Calculated properties

## ordered Ba0.5Sr0.5AlF5 in C2
PET-MAD-S 1.6 (machine-learned potential) results
V/N: 14.7 Å3/atom

## ordered In0.5Ga0.5P0.5As0.5 in Pmm2, (001) in-plane biaxial strain of +1.6%, no out-of-plane cell relaxation
PET-OMAD-S (machine-learned potential) results
E_strained − E_unstrained: 5.256 meV per atom
average in-plane stress (tensile positive): 2.109 GPa

## LiHg2InSe2S2 in P-4
HSE06 results
calculated lowest direct band-gap energy E_dir: 1.529 eV

## cesium zinc phosphide (CsZn4P3) in R-3m
PBEsol results
K_0: 56 GPa

## intermetallic HfMn2Ni9 in P4/mmm
r²SCAN results
DOS within ~0.4 eV of E_F: 0.591 states/eV per atom
degree of spin polarisation around E_F: -25.81 %
largest local magnetic moment (spin contribution): 3.706 μB

## CuAgHgSnTe4 in I-4, +1.5% biaxial strain in the (001) plane
SevenNet-0 (machine-learned potential) results
E_strained − E_unstrained: 2.129 meV per atom
average in-plane stress (tensile positive): 0.696 GPa

## ordered LiMg0.5Hg0.5N in R3m
PBEsol results
V/N: 11.6 Å3/atom

## intermetallic CoCu4Al7 in Cmm2, under 16 GPa
r²SCAN results
V/N: 12.4 Å3/atom

## ScGaAl2N4 in Pm, Pm order with 46% unlike pairs
GW (G0W0 from HSE06) results
calculated band gap: 5.04 eV

## calcium rhodium iron germanide (CaRhFeGe2) in I-4m2
r²SCAN results
calculated band gap: 0.00 eV

## Hf2NbS3Te3 in P3m1, under biaxial strain of -2% in the (0001) plane
r2SCAN+D3(BJ) results
remark: doubtful
E_strained − E_unstrained: 8.220 meV per atom

## copper lithium indium fluoride (CuLi2InF6) in R3
AM05 results
DOS within ~0.2 eV of E_F: 0.798 states/eV per atom

## intermetallic Cr3Re4 in I4/mmm, +2.25% [100]/[001] shear strain
PBEsol results
DOS within ~0.2 eV of E_F: 1.097 states/eV per atom
E_strained − E_unstrained: 2.995 meV per atom
shear stress: 3.278 GPa

## Rb2SiH6 in Fm-3m, under biaxial strain of -3% in the (111) plane
PBEsol results
calculated band gap: 1.98 eV

## Cd3MgZn2Se5Te in Cm
r²SCAN results
V/N: 27.3 Å3/atom

## LiLa2FeO6 in R-3, +1.5% uniaxial strain along [0001]
WC results
remark: not the ground state
largest local magnetic moment (spin contribution): 2.290 μB